Simulation summary

r2SCAN+U+rVV10 gives Mn2GeSi4O12 [C2] a bulk modulus of 119 GPa. r2SCAN meta-GGA predicts that full-Heusler Co2VSi has a largest atomic moment of 1.20 μB, a magnetisation of 0.78 T, a size of the spin polarisation at Fermi level of 100 % and a lead of parallel spins over the best other order of 100 meV per magnetic atom.